| crystal | system | theory | remark | result |
|---|---|---|---|---|
| low-density non-crystalline InGaZnO4 (mass density 5.24 g/cm³) | Zn atom (bonded to 4 O at 1.87 to 2.24 Å), sample 1, generated by quenching, no defect introduced | r2SCAN | such values missed their lab check; a learned potential made the glass | nuclear quadrupole coupling constant C_Q of ⁶⁷Zn 29.8 MHz; EFG asymmetry parameter η 0.83 |
| bare Ir(111) | O atom (bonded to H and C, and to Ir of the surface) of intact adsorbed iPrOH, coverage 0.98 per nm² | RPBE ΔSCF on r2SCAN+rVV10 geometries | - | O 1s core-level binding energy (CLBE, Fermi-level reference, aligned to one measured peak) 532.55 eV |
| methylated amorphous SiO2 (a model of SiOCH), with 2.8 Si-CH3 and 1.4 OH per nm² | reaction [C7H5O2]* + Ru(EtCp)2 → EtCp* + [C7H5O2]Ru(EtCp) (Ru(EtCp)2 = bis(ethylcyclopentadienyl)ruthenium) at a full inhibitor layer of benzoic acid (bound by PhCOOH + OH* → C7H5O2* + H2O; 0.7 per nm²), 1.45 nm² cell | ωB97M-V//r2SCAN+rVV10 | not checked against measurements; a higher saddle may lie on the way; from a constrained structure, not a true saddle; one patch of a glass that a learned potential made; the slab may have a lower form | ETS relative to the separated reactants 3.31 eV; activation energy Ea referenced to the adsorbed state 4.22 eV |
| Ge–Si bond oxidation in Ge(SiH3)(OH)2-SiH3 (SiGe cluster model) by aqueous H2SO5 | multi-step oxidation pathway, 3 extra explicit waters, 1 mol L⁻¹ pre-associated etchant | PBE0-D3(BJ)/SMD//B3LYP-D4 | this method missed its lab check; the change with temperature is unreliable; a lower path may exist; ωB97M-V's barriers for Ge and SiGe are far above those from measured etch rates | log10 of the Eyring rate constant per bond (s⁻¹) at 80 °C and 1 M preassociated etchant -0.3; log10 of the Eyring rate constant per bond (s⁻¹) at 130 °C and 1 M preassociated etchant 0.2 |
| amorphous HfO2 with 6.7 OH per 100 Å² of surface | reaction O-[C6H11]* + Hf(NMe2)4 → O-Hf(NMe2)3* + [C6H11]NMe2 (Hf(NMe2)4 = tetrakis(dimethylamido)hafnium) at a full inhibitor layer of 3-hexyne (bound by hexyne + H* → C6H11*; 2.5 per nm²), lateral cell area 1.19 nm², under 10 Pa of gas | transition-state theory on rev-vdW-DF2//r2SCAN+rVV10 | not checked against measurements; an unconfirmed saddle; one patch of a glass that a learned potential made; the separated products may be too high; with estimated vibrations | log10 of the net rate per site in s⁻¹ at 150 °C, ignoring competing reactions -17.6; log10 of the net rate per site in s⁻¹ at 250 °C, ignoring competing reactions -15.5; log10 of the net rate per site in s⁻¹ at 350 °C, ignoring competing reactions -14.0 |
| Ge–Ge bond cleavage by water in the Ge cluster model GeF3-GeH3 in the aqueous phase | pure water, 3 explicit water molecules added, via the associative pathway | LC-ωPBE-D3(BJ)/SMD//B3LYP-D4 | this method missed its lab check | ΔGRC relative to isolated reactants (T = 25 °C) 28.3 kJ/mol; free-energy difference at 25 °C (first intermediate, an adduct, minus separated reactants) 10.3 kJ/mol; G_rel of intermediate 2 (adduct, 25 °C, reference: reactants at infinite separation) 34.9 kJ/mol; Gibbs energy of the third transition state relative to the separated reactants (Ge-Ge breaks and 2 H transfers, 25 °C) 198.1 kJ/mol; product-complex free energy at 25 °C, referenced to the free reactants 16.2 kJ/mol |
| Cl adsorbed on clean Si(100)-p(2×2) with tilted dimers, 1.7 atoms/nm² | lateral cell area of 1.18 nm² | r2SCAN+rVV10 | this method missed its lab check on level shifts | change in vacuum level on surface modification, aligned to the potential in the slab interior 0.24 eV |
| surface reaction AlHCl2_ads → AlHCl_ads + Cl_ads on single-crystal Ru(0001) | - | harmonic transition-state theory on rev-vdW-DF2 | this method missed its lab check on barriers; the saddle is mainly another motion than the bond's breaking | log10 of the forward rate constant in s⁻¹ at 200 °C 11.5; log10 of the forward rate constant in s⁻¹ at 300 °C 11.7; log10 of the forward rate constant in s⁻¹ at 400 °C 11.8; log10(k_rev/s⁻¹) at 300 °C, per site at unit coverages 8.5; log10 of the reactive sticking probability at 300 °C 0.0 |